First-principles data

At the r2SCAN+rVV10 level, a single Cr adatom on Cu(110) shows an energy change when the adatom swaps with a surface atom of -0.066 eV.